Simulation summary

Within PBE+U, LiBi5V4O18 in Cm is found to have a largest spin moment on one atom of 0.000 μB.

cubic MgCr2O4 in Fd-3m was studied in PBE+U (remark: not the ground state), where its largest spin moment on one atom equals 2.941 μB. In the lab, it shows an ordered moment of 2.63 μB (for Cr, 4.2 K).

monoclinic Y2ZnCrO6 in P21/c was studied in r²SCAN, where its largest spin moment on one atom equals 2.030 μB.

Within PBE, orthorhombic CaCo10Ga3C in Fmm2 is found to have a largest spin moment on one atom of 1.750 μB.

CsGeVO4 in Pnma was studied in PBE+U, where its largest spin moment on one atom equals 1.860 μB.

Within PBE+U, Lu2GdNi6Al9 in P6/mmm is found to have a largest spin moment on one atom of 6.930 μB.

MnTe in Cmc21 (+1.5% uniaxial strain along [010]) was studied in RPBE, where its largest spin moment on one atom equals 4.073 μB. In experiments on unstrained MnTe (NiAs type, P63/mmc), the ordered moment is 5 μB (for Mn).

Within PBEsol, tetragonal CeCu2SiGe in I4mm is found to have a largest spin moment on one atom of 0.224 μB.

Within HSE06, monoclinic BiMnO3 in C2/m is found to have a largest spin moment on one atom of 3.105 μB. In the lab, BiMnO3 (monoclinic perovskite, C2) shows an ordered moment of 3.2 μB (for Mn, 20 K, neutron powder diffraction).

cubic Ba2NiVO6 in Fm-3m was studied in r²SCAN, where its largest spin moment on one atom equals 1.390 μB.

tetragonal Ba2CrO3F in P4/nmm was studied in PBE+U, where its largest spin moment on one atom equals 2.900 μB.

Within r²SCAN, MnSe2O6 in P21/c (+3% uniaxial strain along [001], other dimensions held) is found to have a largest spin moment on one atom of 2.828 μB, an energy relative to the unstrained cell of 2.439 meV/atom and a uniaxial stress, positive in tension of 2.348 GPa.